A neutral vacant Mo site (Va$_{\mathrm{Mo}}$) in VMoC (P3m1, No. 156) (27-atom cell, from the pure elements) was studied in r2SCAN+SOC, where its formation enthalpy equals 3.49 eV.

Within DFT-HSE06, neutral He at an interstitial site (He$_{\mathrm{i}}$) in Mg$_{2}$CuAs$_{2}$O$_{8}$ (P$\bar{1}$, No. 2) (26-atom cell, from the pure elements) is found to have a formation enthalpy of 0.72 eV.

A neutral vacant Se site (Va$_{\mathrm{Se}}$) (site 2 of 4) in Zr$_{2}$TiS$_{2}$Se$_{4}$ (P3m1, No. 156) (36-atom cell, from the pure elements) was studied in HSE06+D3(BJ) (remark: doubtful: it includes the strain energy of another functional's geometry), where its formation enthalpy equals 4.24 eV.

Within PET-MAD-S 1.6 (machine-learned potential), a neutral Ti-on-Al antisite defect (Ti$_{\mathrm{Al}}$) in Ti$_{5}$AlSb$_{2}$ (C2/c, No. 15) (32-atom cell, from the pure elements) is found to have a formation enthalpy of 1.75 eV.

A neutral Zr-on-In antisite defect (Zr$_{\mathrm{In}}$) (12-fold site) in ZrIrIn$_{5}$ (P4/mmm, No. 123) (28-atom cell, from the pure elements) was studied in DFT-PBEsol, where its formation enthalpy equals -0.43 eV.

Within optB88-vdW, a neutral Zn interstitial in YRu2Zn2C (P4/mmm) (24-atom cell, from the pure elements) (remark: doubtful: it includes the strain energy of another functional's geometry) is found to have a formation enthalpy of 2.51 eV.

Within SCAN+rVV10, a neutral Hf-on-Ir antisite defect (Hf$_{\mathrm{Ir}}$) in HfTiFeIr (F$\bar{4}$3m, No. 216) (32-atom cell, from the pure elements) (remark: doubtful: it includes the strain energy of another functional's geometry) is found to have a formation enthalpy of 4.31 eV.

Within DFT-HSE06, a neutral In-on-Ga antisite defect (In$_{\mathrm{Ga}}$) (next to 1 P and 3 Sb) in In$_{2}$Ga$_{2}$PSb$_{3}$ (P3m1, No. 156) (32-atom cell, from the pure elements) (remark: doubtful: it includes the strain energy of another functional's geometry) is found to have a formation enthalpy of 0.22 eV.

Within PET-OMat-S (machine-learned potential), neutral B at an interstitial site (B$_{\mathrm{i}}$) in SrZn$_{2}$In (R3m, No. 160) (32-atom cell, from the pure elements) is found to have a formation enthalpy of 1.64 eV.

Neutral O at an interstitial site (O$_{\mathrm{i}}$) in CaMnRhP$_{2}$ (I$\bar{4}$m2, No. 119) (25-atom cell, from the pure elements) was studied in BLYP (remark: doubtful: it includes the strain energy of another functional's geometry), where its formation enthalpy equals -1.16 eV.

A neutral C-on-N antisite (site 3 of 3) in Zr8C3N4 (C2/m) (30-atom cell, from the pure elements) was studied in DFT-r2SCAN, where its formation enthalpy equals 1.72 eV.

Within DFT-PBEsol, a neutral Mg-on-Cd antisite defect (Mg$_{\mathrm{Cd}}$) in MgCdTe$_{2}$ (C2/m, No. 12) (48-atom cell, from the pure elements) is found to have a formation enthalpy of -1.12 eV.

A neutral vacant P site (Va$_{\mathrm{P}}$) (next to 1 Al and 3 In) in In$_{4}$Ga$_{3}$AlP$_{8}$ (Cm, No. 8) (32-atom cell, from the pure elements) was studied in r2SCAN+rVV10 (remark: doubtful), where its formation enthalpy equals 2.86 eV.

Within DFT-PBEsol, a neutral Pt-on-Ni antisite defect (Pt$_{\mathrm{Ni}}$) (site 1 of 4) in MnFePt$_{2}$Ni$_{4}$ (Pmm2, No. 25) (32-atom cell, from the pure elements) is found to have a formation enthalpy of 0.04 eV.

A neutral Ta vacancy (site 2 of 3) in ZrTa5Mo6 (C2/m) (24-atom cell, from the pure elements) was studied in DFT-HSE06 (remark: doubtful: it includes the strain energy of another functional's geometry), where its formation enthalpy equals 4.98 eV.

Neutral O at an interstitial site (O$_{\mathrm{i}}$) in Sr$_{2}$PdAg (P2$_{1}$/m, No. 11) (32-atom cell, from the pure elements) was studied in BEEF-vdW (remark: doubtful: it includes the strain energy of another functional's geometry), where its formation enthalpy equals -4.05 eV.

Within OFR2, neutral O at an interstitial site (O$_{\mathrm{i}}$) in HfTi$_{2}$In (P4/mmm, No. 123) (32-atom cell, from the pure elements) (remark: doubtful: it includes the strain energy of another functional's geometry) is found to have a formation enthalpy of -5.37 eV.

Within DFT-r2SCAN, a neutral vacant Th site (Va$_{\mathrm{Th}}$) (6-fold site) in Th$_{3}$N$_{4}$ (R$\bar{3}$m, No. 166) (28-atom cell, N-rich) (remark: doubtful) is found to have a formation enthalpy of 6.17 eV.

Within r2SCAN+D3(BJ), a neutral vacant Sn site (Va$_{\mathrm{Sn}}$) (site 3 of 4) in VSn$_{4}$S$_{5}$Se$_{5}$ (P3m1, No. 156) (45-atom cell, from the pure elements) (remark: doubtful: it includes the strain energy of another functional's geometry) is found to have a formation enthalpy of 5.18 eV.

Within DFT-r2SCAN, a neutral N interstitial in TaP (I41md) (36-atom cell, P-rich) is found to have a formation enthalpy of 1.59 eV.

A neutral vacant O site (Va$_{\mathrm{O}}$) (site 1 of 3) in NaBiHf$_{2}$O$_{6}$ (Imm2, No. 44) (30-atom cell, from the pure elements) was studied in DFT-r2SCAN, where its formation enthalpy equals 6.17 eV.

Within PET-OMat-S (machine-learned potential), a neutral vacant Nb site (Va$_{\mathrm{Nb}}$) (4-fold site) in Nb$_{5}$Ge$_{2}$Sb (I4/mcm, No. 140) (32-atom cell, from the pure elements) is found to have a formation enthalpy of 1.47 eV.

A neutral Ni-on-Ti antisite defect (Ni$_{\mathrm{Ti}}$) in TiNi$_{4}$Au (F$\bar{4}$3m, No. 216) (24-atom cell, from the pure elements) was studied in DFT-r2SCAN, where its formation enthalpy equals 3.29 eV.

Within SevenNet-0 (machine-learned potential), a neutral vacant O site (Va$_{\mathrm{O}}$) in LaCuOTe (P4/nmm, No. 129) (32-atom cell, from the pure elements) is found to have a formation enthalpy of 5.46 eV.